First-principles data

[r2SCAN+D4] CBr₄N₂S₃ (Pna2₁), at a pressure of 1 GPa: electron band mass = 5.06 m_0
[PET-OMat-S (machine-learned potential)] ordered Hf₀.₅Zr₁.₅PbAs (P-3m1), 0% unlike-species pairs, P-3m1 ordering: formation energy per atom = -0.62 eV/atom
[r2SCAN] Nb₃W₄Mo (I4/mmm), at a pressure of 10 GPa: mean atomic volume = 16.0 Å³ per atom
[HSE06] Cr₅NiTe₈ (P2/m), -1.5% (001) biaxial strain, out-of-plane dimension fixed (remark: doubtful): highest spin magnetic moment among all atomic sites = 3.452 μ_B